We ran PBEsol on HSE06 geometries on F at the O position in ordered Hf0.5Zr0.5O2 (Pc, monoclinic) (polar orthorhombic phase, Hf and Zr in alternate (001) planes, charge 0, spin 1/2, on the O site with 1 Hf and 2 Zr at a mean 2.11 Å, about C1 symmetry, nucleus: Zr with 7 O at 2.07 to 2.22 Å, 3.33 Å from the atom with the most spin) (remark: hardly checked against measurements for such a metal; the orbital term is left out, and may be large; the isotropic part lacks core polarization) and found that its axial ⁹¹Zr hyperfine coupling b (A∥ = a + 2b) is -4.60 MHz.